First-principles data

formula	case	theory	remark	TS energy vs. isolated neutral passivated site + H2(g) [eV]
dangling bond on a Ga atom back-bonded to two As and one O, near the interface between Al2O3 and GaAs(001) terminated by Ga	0.8 Å into the GaAs from interface 1, the upper cation-terminated (001) face of GaAs against Al2O3, total charge 0, reaction: among the atoms of Ga-H + H′2, a step that breaks Al-H and H-H and forms Ga-H and H-H	HSE06	one path at one site in one model; a more direct path may be much lower; a doubtful saddle; no saddle lies above both ends; not checked against measurements	1.66